formula  case  method  peak thermoelectric power factor (PF) for holes at 600 K with a constant relaxation time of 10 fs [μW/(cm K²)]  doping-optimized p-type power factor along the most favorable axis at 600 K for a 10 fs scattering time [μW/(cm K²)]  p-type power factor anisotropy at 600 K (best-axis peak over worst-axis value at the same doping)
kesterite-type CZSiS  temperature: 600, bands: hse06, doping: 21  Boltzmann transport at a constant relaxation time (r2SCAN's bands fitted to HSE06's, with spin-orbit coupling)  55.6  57.3  1.1